Calculated properties

Task: estimate the r²SCAN+rVV10 result for a free-standing (011) film of 8 cation layers cut from polar orthorhombic (Pca21) Hf0.5Zr0.5O2 (polar axis c, Hf and Zr in alternate planes, at +1.5% biaxial strain, bare) (remark: not checked against measurements; it may have no barrier to the lower form; only metastable; the k-mesh can miss a band edge).
Answer: bulk-based EA of the positively polarized surface 1.08 eV and electron affinity E_vac − E_C (bulk E_C, surface with negative bound polarization charge) 2.72 eV

Task: estimate the r²SCAN+rVV10 result for a free-standing wurtzite (P6_3mc) GaN(101̄0) slab with 6 cation layers (2×1 cell, bare) (remark: not checked against measurements; the k-mesh can miss a band edge).
Answer: electron affinity E_vac − E_C (bulk E_C, avg. of both faces) 3.77 eV

Task: estimate the HSE06 on r²SCAN+rVV10 geometries result for a free-standing (112̄0) film of hexagonal La₂O₃, space group P-3m1, 8 cation layers thick (indexed on a 3.9 × 3.9 × 6.1 Å cell, with 2 HF taken up on each face per 41 Å² cell) (remark: not checked against measurements; sensitive to the arrangement of H; the k-mesh can miss a band edge).
Answer: electron affinity E_vac − E_C (bulk E_C, avg. of both faces) 0.42 eV

Q: What does HSE06 on r²SCAN+rVV10 geometries give for a freestanding ZrO₂ membrane with (111) faces and 2 cation layers, derived from the polar oIII polymorph (Pca2_1) (polar axis c, with 4 × (O replaced by 2 F) on each face per 46 Å² cell, faces named by its polarization as cut) (remark: not checked against measurements; the film left that phase as it relaxed, and what it became depends on the search; the phase may yet survive in DFT; the k-mesh can miss a band edge)?
A: The E_vac − E_CBM at the negative polar face is 4.92 eV.

Q: What does one-shot HSE06 on r²SCAN+rVV10 orbitals and geometries give for a freestanding SnO₂ thin film with (001) surfaces and 6 cation layers derived from the orthorhombic α-PbO₂-type structure (Pbcn) (indexed on a 4.7 × 5.7 × 5.2 Å cell, 2×1 cell, with 3 HF taken up on each face per 54 Å² cell) (remark: not checked against measurements; sensitive to the arrangement of H; the k-mesh can miss a band edge)?
A: The electron affinity E_vac − E_C (bulk E_C, avg. of both faces) is 6.63 eV.

Q: What does one-shot HSE06 on r²SCAN+rVV10 orbitals and geometries give for a free-standing (101)-oriented anatase TiO₂ film (I41/amd, 6 cation layers thick) (2×1 cell, bare, doped with 1 Zn for Ti and 1 O vacancy per 39 Å² cell, dopants in the outermost cation layer) (remark: not checked against measurements; one-shot gaps come out too wide in this compound; the k-mesh can miss a band edge)?
A: The electron affinity of the surface near the dopants is 4.07 eV, the surface electron affinity on the side of the slab furthest from the dopant atoms is 4.24 eV and the computed band gap (counting any surface states) is 4.01 eV.

Task: estimate the one-shot HSE06 on r²SCAN+rVV10 orbitals and geometries result for a free-standing (110)-oriented anatase TiO₂ film (I41/amd, 12 cation layers thick) (with 3 H2O taken up on each face per 25 Å² cell) (remark: not checked against measurements; some molecules are loosely bound and turn easily; sensitive to the arrangement of H; one-shot gaps come out too wide in this compound; the k-mesh can miss a band edge).
Answer: electron affinity (E_vac − E_C), higher-E_vac face 2.61 eV, E_vac − E_CBM on the side where the vacuum level is lower 2.56 eV and computed band gap (counting any surface states) 4.27 eV

Task: estimate the one-shot HSE06 on r²SCAN+rVV10 orbitals and geometries result for the 6-cation-layer CeO₂(111) slab (fluorite, Fm-3m) in vacuum (1×2 cell, bare, doped with 2 La for Ce and 1 O vacancy per 102 Å² cell, dopants in the middle layers) (remark: not checked against measurements; one-shot gaps come out too wide in this compound; the k-mesh can miss a band edge).
Answer: electron affinity (E_vac − E_C), higher-E_vac face 2.85 eV, E_vac − E_CBM on the side where the vacuum level is lower 2.73 eV and computed band gap (counting any surface states) 4.33 eV